[DFT (r2SCAN)] non-crystalline In–Ga–Zn oxide with [In]:[Ga]:[Zn] = 3:1:2, In atom (bonded to 6 O; 3.85 Å from the defect) at an O vacancy holding one H (charge -1; as H on metal; the missing O was bonded to 1 In and 3 Zn; nearest metals Zn at 1.7 Å, Zn at 1.9 Å, In at 2.0 Å, Zn at 2.1 Å and Zn at 3.3 Å) (remark: such values missed their lab check, which had only other elements; a learned potential made the glass; it may ionize in a larger cell; metals trap two of the electrons, and in HSE06 such forms are almost never as stable as charge +1): quadrupole coupling constant C_Q of ¹¹⁵In = 176 MHz, ηQ = 0.44
[rev-vdW-DF2] surface reaction SiH3F_ads → SiH3_ads + F_ads on Ti5Si3(0001), Si/Ti termination (remark: not checked against measurements; the program warned about an electronic state): reaction energy for separately adsorbed reactants and products = -1.06 eV